Computed values

Task: estimate the optB88-vdW//rev-vdW-DF2 result for the dissociation of Ir(cyclo[C(CH$_{2}$CH$_{2}$)CHCHCHCH])(COD)* into Ir(COD)* and cyclo[C(CH$_{2}$CH$_{2}$)CHCHCHCH]* on the Ir(100) surface (cod: 1,5-cyclooctadiene) (remark: the same calculation in rev-vdW-DF2 missed its lab check; an adsorbate's ring lies on the surface, and has nearly left its metal; close to its periodic image, so may depend on the cell's size; the barrier may be far too high, as the path may not begin at the reactant's lowest pose; no saddle, as the path falls straight to the products).
Answer: top of the proposed energy profile, referenced to the adsorbed reactant 0.54 eV

Task: estimate the r2SCAN+rVV10//rev-vdW-DF2 result for the dissociation step *Hf(HF)(NH)F2 → *Hf(NH)F2 + *HF on the (100) facet of HfN terminated by both Hf and N (remark: the same calculation in rev-vdW-DF2 missed its lab check; freeing the products takes more than this barrier; no saddle, as the path falls straight to the products; a reactant or product has no intact minimum).
Answer: top of the proposed energy profile, referenced to the adsorbed reactant 0.10 eV

Task: estimate the RPBE//rev-vdW-DF2 result for the reaction Ru(C6H6)(chd)* → Ru(C6H6)* + chd* on Al-terminated RuAl(100) precovered with 22.3 Ru per nm² (1.61 nm² cell, chd: 1,3-cyclohexadiene) (remark: the surface itself rearranges; an adsorbate's ring lies on the surface, and has nearly left its metal; it may split as it lands; the search may have missed a lower arrangement of the layer; no saddle, and the path may rise further).
Answer: top of the proposed energy profile, referenced to the adsorbed reactant 1.40 eV

Task: estimate the RPBE//rev-vdW-DF2 result for the surface reaction SiHCl$_{2}$_ads → SiHCl_ads + Cl_ads on Ti$_{5}$Si$_{3}$(0001), Si/Ti termination (remark: the program warned about an electronic state; no saddle was found on the path).
Answer: top of the proposed energy profile, referenced to the adsorbed reactant 0.24 eV

Task: estimate the optB88-vdW//rev-vdW-DF2 result for the reaction AlH3(N(CH3)3)* → AlH3* + N(CH3)3* on Al/Co-terminated CoAl(110) precovered with 6.6 CO per nm² (0.91 nm² cell) (remark: the same calculation in rev-vdW-DF2 missed its lab check on clean surfaces' barriers; no saddle, and the path may rise further).
Answer: top of the proposed energy profile, referenced to the adsorbed reactant 1.32 eV and maximum energy along the proposed reaction path, relative to the gas-phase reactant -1.58 eV